1. AgGa2Ge in P4/mmm: PET-OMat-S (machine-learned potential) (remark: doubtful: it relaxed to a cell whose proportions differ from the given one's by over 8%) volume 19.0 Å³/atom
2. InAlO3 in Pm-3m, on the lattice of LaAlO3: TASK density of states within about 0.2 eV of the Fermi level 0.208 states/eV per atom
3. InSbSSe2 in P3m1: HSE06+D3(BJ) electron effective mass 0.15 m_e
4. hexagonal TiSTe in P-6m2, #187, at 4.5 GPa: DFT-LDA density of states within about 0.2 eV of the Fermi level 0.853 states/eV per atom, largest spin moment on one atom 0.000 μB